Q: What does PBEsol+DMFT give for a substitutional Sn impurity at the Li site in ilmenite NbLiO3 (1 in 8)?
A: The largest lasting moment of a d shell in the paramagnet is 0.659 μB and the largest instantaneous moment of a d shell is 1.470 μB.

Q: What does PBEsol+DMFT give for Co substituting for Fe in FeB (Cmcm) (1 in 12)?
A: The largest lasting moment of a d shell in the paramagnet is 1.126 μB and the largest instantaneous moment of a d shell is 1.960 μB.